DFT results

* monoclinic hafnium dioxide, point defect Hg_Hf, charge -1, spin 1/2, about C1 symmetry, nucleus: Hf with 7 O at 2.05 to 2.26 Å, 2.08 Å from the atom with the most spin: PBEsol on HSE06 geometries (remark: the isotropic part lacks core polarization) Hf-177 isotropic HFCC -12.0 MHz, dipolar ¹⁷⁷Hf hyperfine coupling constant T (A∥ = a_iso + 2T) 1.12 MHz